We ran PBE on B19′ NiTi (under biaxial strain of -1.5% in the (010) plane) and found that its lowest zone-centre optic mode frequency (negative when imaginary) is 153.7 cm-1.
We ran MACE-MPA-0 (machine-learned potential) on Ta3RuC2 (No. 194) and found that its lowest zone-centre optic mode frequency (negative when imaginary) is 40.30 cm-1.
We ran PBEsol on L12 LiAl3 (+1.5% axial strain along [111] at fixed cross-section) and found that its lowest zone-centre optic mode frequency (negative when imaginary) is 206.9 cm-1.
When GeBi4Te7 (No. 164) is calculated with rVV10, the lowest zone-centre optic mode frequency (negative when imaginary) is 10.02 cm-1.
When barium triselenide (No. 113) (-3% [100] uniaxial strain) is calculated with PBEsol, the lowest zone-centre optic mode frequency (negative when imaginary) is 60.24 cm-1.
We ran PBE+D3(BJ) on titanium disulphide (No. 164) (+3% (0001) biaxial strain, out-of-plane dimension fixed) and found that its lowest zone-centre optic mode frequency (negative when imaginary) is 131.1 cm-1.
We ran PET-OMAD-S (machine-learned potential) on Cu2BiSb (No. 187) and found that its lowest zone-centre optic mode frequency (negative when imaginary) is 79.33 cm-1.
We ran r²SCAN on cubic tripotassium bismuthide (+2% [110] uniaxial strain) and found that its lowest zone-centre optic mode frequency (negative when imaginary) is 51.44 cm-1.